Calculated properties

We ran DD-RSH-CAM on SrCaMgAsBi in Cmc21 (on the lattice of SrCaMgAsSb) and found that its computed VBM–CBM gap is 1.35 eV. When In₂Ga₄As₃Sb₃ in P3m1 is calculated with r2SCANh, the computed VBM–CBM gap is 0.38 eV.